{"formula": "K3BP2", "sg": "C2/c", "xc": "r2SCAN+rVV10", "enthalpy of formation [eV/atom]": -0.54}
{"formula": "Sr4Zr3O10", "sg": "Pbca", "xc": "r²SCAN", "enthalpy of formation [eV/atom]": -3.52}
{"formula": "WSiO5", "sg": "Cc", "xc": "r²SCAN", "enthalpy of formation [eV/atom]": -2.57}
{"formula": "NaCaYCdF8", "sg": "Pmmm", "xc": "r²SCAN", "enthalpy of formation [eV/atom]": -3.68}